Calculated properties

When a Ru_{Rh} center (next to 4 Ir and 8 Rh) in IrRh6Zn (P4/mmm, tetragonal) (substitution level 1/24) is calculated with r2SCAN+SOC, the density of states within about 0.4 eV of the Fermi level is 1.004 states/eV per atom.